First-principles data

- Ce-alloyed polar Pca2₁ Hf0.5Zr0.5O2 with Ce on 6.25% of cation sites, (001) thin film, in-plane biaxial strain -1%, one Hf15Zr15Ce2O64 quasirandom supercell, homogeneous ferroelectric switching along the Pbcm path in which O²⁻ penetrates the cation planes: r2SCAN+rVV10 (remark: this method missed its lab check; real films switch at far lower fields) intrinsic coercive field from the path's steepest slope (forward) 16.5 MV/cm, intrinsic coercive field from the path's steepest slope (backward) 16.7 MV/cm
- polar o-Hf0.5Zr0.5O2 with 12.5% of the cations replaced by Sc and 3.12% of the O sites left vacant as compensation, zero stress, one Hf14Zr14Sc4O62 SQS supercell, coherent switching, oxygen moving across the cation planes, Pbcm pathway: r2SCAN+rVV10 (remark: this method missed its lab check; real films switch at far lower fields) intrinsic coercive field from the path's steepest slope (forward) 18.8 MV/cm, intrinsic coercive field from the path's steepest slope (backward) 19.4 MV/cm
- wurtzite GaN with O on 6.25% of the anion sites and compensating vacancies on 2.08% of the cation sites, stress-free, Ga47N45O3 cell, uniform polarization reversal through the layered hexagonal structure: r2SCAN+rVV10 (remark: this method missed its lab check; real films switch at far lower fields) intrinsic coercive field from the path's steepest slope (forward) 40.5 MV/cm, intrinsic coercive field from the path's steepest slope (backward) 40.5 MV/cm
- polar orthorhombic (Pca21) HfO2, (011) film at +2% biaxial strain, uniform polarization reversal with the polar and spacer layers swapping roles: DFT-LDA (remark: the same calculation in r2SCAN+rVV10 missed its lab check; real films switch at far lower fields) intrinsic coercive field from the path's steepest slope (forward) 18.3 MV/cm, intrinsic coercive field from the path's steepest slope (backward) 18.3 MV/cm
- polar o-ZrO2 with 6.25% of the cations replaced by Sc and 1.56% of the O sites left vacant as compensation, Zr30Sc2O63 SQS (one configuration), (111) film strained biaxially by -1%, collective polarization reversal, o-t-o path: r2SCAN meta-GGA (remark: the same calculation in r2SCAN+rVV10 missed its lab check; probably an upper bound; real films switch at far lower fields) intrinsic coercive field from the path's steepest slope (forward) 8.5 MV/cm, intrinsic coercive field from the path's steepest slope (backward) 7.2 MV/cm
- wurtzite Al0.75Sc0.25N with substitutional Zn on 18.8% of cations, charge-compensated by N vacancies on 6.25% of the N sublattice, no applied stress, one quasirandom Al27Sc12Zn9N45 supercell, single-domain homogeneous reversal by way of the h-BN-type structure: DFT-LDA (remark: the same calculation in r2SCAN+rVV10 missed its lab check; real films switch at far lower fields) intrinsic coercive field from the path's steepest slope (forward) 9.4 MV/cm, intrinsic coercive field from the path's steepest slope (backward) 11.1 MV/cm
- polar o-HfO2 with 6.25% of the cations replaced by Al and 1.56% of the O sites left vacant as compensation, Hf30Al2O63 SQS (one configuration), (111) film strained biaxially by -2%, collective polarization reversal, o-t-o path: DFT-LDA (remark: the same calculation in r2SCAN+rVV10 missed its lab check; the polar phase is strongly distorted; the tetragonal structure is distorted; real films switch at far lower fields) intrinsic coercive field from the path's steepest slope (forward) 19.2 MV/cm, intrinsic coercive field from the path's steepest slope (backward) 8.3 MV/cm
- Pca2₁ HfO2 with In on 12.5% and Nb on 12.5% of the cation sites, σ = 0, one Hf24In4Nb4O64 SQS supercell, coherent polarization reversal with polar/spacer layer exchange: DFT-LDA (remark: the same calculation in r2SCAN+rVV10 missed its lab check; real films switch at far lower fields) intrinsic coercive field from the path's steepest slope (forward) 15.0 MV/cm, intrinsic coercive field from the path's steepest slope (backward) 15.4 MV/cm
- wz-GaN with a cation-site Gd concentration of 16.7%, (0001) epitaxial film, biaxial strain of +2%, alloy modelled by one Ga40Gd8N48 SQS, spatially uniform P reversal passing through hexagonal BN-like layers: r2SCAN+rVV10 (remark: this method missed its lab check; real films switch at far lower fields) intrinsic coercive field from the path's steepest slope (forward) 32.0 MV/cm, intrinsic coercive field from the path's steepest slope (backward) 32.1 MV/cm
- Pca21-phase ZrO2 doped with 3.12% Y and 3.12% Sc (cation-site basis) and containing 1.56% compensating O vacancies (O-site basis), σ = 0, one Zr30YScO63 SQS supercell, coherent polarization reversal with polar/spacer layer exchange: DFT-LDA (remark: the same calculation in r2SCAN+rVV10 missed its lab check; real films switch at far lower fields) intrinsic coercive field from the path's steepest slope (forward) 10.0 MV/cm, intrinsic coercive field from the path's steepest slope (backward) 8.2 MV/cm
- polar o-HfO2 with 3.12% of the cations replaced by Ca and 1.56% of the O sites left vacant as compensation, Hf31CaO63 SQS (one configuration), (111) film strained biaxially by +2%, collective polarization reversal, o-t-o path: DFT-LDA (remark: the same calculation in r2SCAN+rVV10 missed its lab check; the tetragonal structure is no minimum here, so the path may pass by others; real films switch at far lower fields) intrinsic coercive field from the path's steepest slope (forward) 12.0 MV/cm, intrinsic coercive field from the path's steepest slope (backward) 9.9 MV/cm
- polar o-Hf0.5Zr0.5O2 with 3.12% of the cations replaced by Ca and 1.56% of the O sites left vacant as compensation, (001) thin film, in-plane biaxial strain -1%, one Zr16Hf15CaO63 quasirandom supercell, homogeneous ferroelectric switching along the Pbcm path in which O²⁻ penetrates the cation planes: DFT-LDA (remark: the same calculation in r2SCAN+rVV10 missed its lab check; real films switch at far lower fields) intrinsic coercive field from the path's steepest slope (forward) 19.5 MV/cm, intrinsic coercive field from the path's steepest slope (backward) 20.7 MV/cm
- Pca2₁ HfO2 with In on 3.12% and Nb on 3.12% of the cation sites, stress-free, single Hf30InNbO64 special quasirandom structure, collective polarization reversal through the nonpolar tetragonal intermediate: r2SCAN+rVV10 (remark: this method missed its lab check; real films switch at far lower fields) intrinsic coercive field from the path's steepest slope (forward) 18.4 MV/cm, intrinsic coercive field from the path's steepest slope (backward) 17.9 MV/cm
- wurtzite Al0.67Sc0.33N with La on 4.17% of the cation sites, stress-free, one quasi-random Al30Sc16La2N48 cell, uniform polarization reversal through the layered hexagonal structure: r2SCAN+rVV10 (remark: this method missed its lab check; real films switch at far lower fields) intrinsic coercive field from the path's steepest slope (forward) 15.2 MV/cm, intrinsic coercive field from the path's steepest slope (backward) 16.7 MV/cm
- Si-alloyed polar Pca2₁ Hf0.5Zr0.5O2 with Si on 6.25% of cation sites, (001) film with εxx = εyy = -3% in the film plane, one Hf15Zr15Si2O64 SQS supercell, homogeneous reversal, former spacer layers carrying the polarization afterwards and former polar layers acting as spacers: DFT-LDA (remark: the same calculation in r2SCAN+rVV10 missed its lab check; real films switch at far lower fields) intrinsic coercive field from the path's steepest slope (forward) 19.2 MV/cm, intrinsic coercive field from the path's steepest slope (backward) 15.1 MV/cm
- polar orthorhombic (Pca21) ZrO2 with Al on 6.25% of the cation sites and compensating vacancies on 1.56% of the O sites, (111) film at +1% biaxial strain, one quasi-random Zr30Al2O63 cell, uniform polarization reversal with the polar and spacer layers swapping roles: r2SCAN meta-GGA (remark: the same calculation in r2SCAN+rVV10 missed its lab check; real films switch at far lower fields) intrinsic coercive field from the path's steepest slope (forward) 5.0 MV/cm, intrinsic coercive field from the path's steepest slope (backward) 1.4 MV/cm
- hexagonal wurtzite AlN, stress-free, uniform polarization reversal through the layered hexagonal structure: DFT (PBEsol) (remark: the same calculation in r2SCAN+rVV10 missed its lab check; real films switch at far lower fields) intrinsic coercive field from the path's steepest slope (forward) 28.2 MV/cm, intrinsic coercive field from the path's steepest slope (backward) 27.9 MV/cm
- polar orthorhombic (Pca21) HfO2 with Yb on 12.5% of the cation sites and compensating vacancies on 3.12% of the O sites, stress-free, one quasi-random Hf28Yb4O62 cell, uniform polarization reversal with oxygen crossing the cation planes, through Pbcm: DFT (PBEsol) (remark: the same calculation in r2SCAN+rVV10 missed its lab check; real films switch at far lower fields) intrinsic coercive field from the path's steepest slope (forward) 26.2 MV/cm, intrinsic coercive field from the path's steepest slope (backward) 29.6 MV/cm
- polar orthorhombic (Pca21) ZrO2 with Sr on 3.12% of the cation sites and compensating vacancies on 1.56% of the O sites, stress-free, one quasi-random Zr31SrO63 cell, uniform polarization reversal with oxygen crossing the cation planes, through Pbcm: DFT-LDA (remark: the same calculation in r2SCAN+rVV10 missed its lab check; real films switch at far lower fields) intrinsic coercive field from the path's steepest slope (forward) 15.3 MV/cm, intrinsic coercive field from the path's steepest slope (backward) 15.3 MV/cm
- polar o-Hf0.5Zr0.5O2 with 6.25% of the cations replaced by Yb and 1.56% of the O sites left vacant as compensation, σ = 0, one Hf15Zr15Yb2O63 SQS supercell, coherent polarization reversal with polar/spacer layer exchange: r2SCAN meta-GGA (remark: the same calculation in r2SCAN+rVV10 missed its lab check; real films switch at far lower fields) intrinsic coercive field from the path's steepest slope (forward) 10.4 MV/cm, intrinsic coercive field from the path's steepest slope (backward) 9.5 MV/cm
- wz-GaN with a cation-site Gd concentration of 4.17%, no applied stress, one quasirandom Ga46Gd2N48 supercell, single-domain homogeneous reversal by way of the h-BN-type structure: r2SCAN+rVV10 (remark: this method missed its lab check; real films switch at far lower fields) intrinsic coercive field from the path's steepest slope (forward) 39.1 MV/cm, intrinsic coercive field from the path's steepest slope (backward) 39.2 MV/cm
- polar orthorhombic (Pca21) Hf0.5Zr0.5O2 with Y on 6.25% of the cation sites and compensating vacancies on 1.56% of the O sites, (001) film at +1% biaxial strain, one quasi-random Hf15Zr15Y2O63 cell, uniform polarization reversal with oxygen crossing the cation planes, through Pbcm: r2SCAN meta-GGA (remark: the same calculation in r2SCAN+rVV10 missed its lab check; real films switch at far lower fields) intrinsic coercive field from the path's steepest slope (forward) 17.7 MV/cm, intrinsic coercive field from the path's steepest slope (backward) 17.2 MV/cm
- wurtzite Al0.67Sc0.33N with substitutional Zn on 6.25% of cations, charge-compensated by N vacancies on 2.08% of the N sublattice, no applied stress, one quasirandom Al29Sc16Zn3N47 supercell, single-domain homogeneous reversal by way of the h-BN-type structure: DFT-LDA (remark: the same calculation in r2SCAN+rVV10 missed its lab check; real films switch at far lower fields) intrinsic coercive field from the path's steepest slope (forward) 8.6 MV/cm, intrinsic coercive field from the path's steepest slope (backward) 6.9 MV/cm
- polar orthorhombic (Pca21) Hf0.5Zr0.5O2 with Gd on 6.25% of the cation sites and compensating vacancies on 1.56% of the O sites, (001) film at -1% biaxial strain, one quasi-random Hf15Zr15Gd2O63 cell, uniform polarization reversal through the tetragonal structure: r2SCAN meta-GGA (remark: the same calculation in r2SCAN+rVV10 missed its lab check; real films switch at far lower fields) intrinsic coercive field from the path's steepest slope (forward) 10.7 MV/cm, intrinsic coercive field from the path's steepest slope (backward) 6.8 MV/cm
- polar orthorhombic Hf0.5Zr0.5O2 (space group Pca2_1) with 6.25% of the cations replaced by Gd and 3.12% of the anions replaced by F, stress-free, single Hf15Zr15Gd2O62F2 special quasirandom structure, collective polarization reversal through the nonpolar tetragonal intermediate: DFT-LDA (remark: the same calculation in r2SCAN+rVV10 missed its lab check; real films switch at far lower fields) intrinsic coercive field from the path's steepest slope (forward) 12.0 MV/cm, intrinsic coercive field from the path's steepest slope (backward) 11.8 MV/cm
- polar o-HfO2 with 12.5% of the cations replaced by Sm and 3.12% of the O sites left vacant as compensation, σ = 0, one Hf28Sm4O62 SQS supercell, coherent polarization reversal with polar/spacer layer exchange: r2SCAN meta-GGA (remark: the same calculation in r2SCAN+rVV10 missed its lab check; real films switch at far lower fields) intrinsic coercive field from the path's steepest slope (forward) 10.2 MV/cm, intrinsic coercive field from the path's steepest slope (backward) 1.8 MV/cm
- wz-GaN with a cation-site Yb concentration of 25%, no applied stress, one quasirandom Ga36Yb12N48 supercell, single-domain homogeneous reversal by way of the h-BN-type structure: r2SCAN meta-GGA (remark: the same calculation in r2SCAN+rVV10 missed its lab check; real films switch at far lower fields) intrinsic coercive field from the path's steepest slope (forward) 27.8 MV/cm, intrinsic coercive field from the path's steepest slope (backward) 26.3 MV/cm
- wz-GaN with a cation-site B concentration of 16.7%, no applied stress, one quasirandom Ga40B8N48 supercell, single-domain homogeneous reversal by way of the h-BN-type structure: r2SCAN meta-GGA (remark: the same calculation in r2SCAN+rVV10 missed its lab check; real films switch at far lower fields) intrinsic coercive field from the path's steepest slope (forward) 35.8 MV/cm, intrinsic coercive field from the path's steepest slope (backward) 34.4 MV/cm
- polar orthorhombic (Pca21) Hf0.5Zr0.5O2 with Al on 6.25% of the cation sites, compensating vacancies on 1.56% of the O sites and uncompensated vacancies on 3.12% of the O sites, stress-free, one quasi-random Hf15Zr15Al2O61 cell, uniform polarization reversal with oxygen crossing the cation planes, through Pbcm: r2SCAN meta-GGA (remark: the same calculation in r2SCAN+rVV10 missed its lab check; real films switch at far lower fields) intrinsic coercive field from the path's steepest slope (forward) 18.4 MV/cm, intrinsic coercive field from the path's steepest slope (backward) 14.6 MV/cm
- wurtzite GaN, (0001) film at -2% biaxial strain, uniform polarization reversal through the layered hexagonal structure: DFT-LDA (remark: the same calculation in r2SCAN+rVV10 missed its lab check; real films switch at far lower fields) intrinsic coercive field from the path's steepest slope (forward) 55.9 MV/cm, intrinsic coercive field from the path's steepest slope (backward) 55.9 MV/cm
- wurtzite AlN with 41.7% Sc on the cation sublattice, the Sc atoms filling neighboring basal planes in turn, zero stress, Al28Sc20N48 supercell, homogeneous polarization switching via the layered hexagonal phase: DFT-LDA (remark: the same calculation in r2SCAN+rVV10 missed its lab check; real films switch at far lower fields) intrinsic coercive field from the path's steepest slope (forward) 8.3 MV/cm, intrinsic coercive field from the path's steepest slope (backward) 9.6 MV/cm
- polar orthorhombic (Pca21) Hf0.5Zr0.5O2 with Te on 6.25% of the cation sites, stress-free, one quasi-random Hf15Zr15Te2O64 cell, uniform polarization reversal through the tetragonal structure: DFT-LDA (remark: the same calculation in r2SCAN+rVV10 missed its lab check; real films switch at far lower fields) intrinsic coercive field from the path's steepest slope (forward) 20.7 MV/cm, intrinsic coercive field from the path's steepest slope (backward) 20.1 MV/cm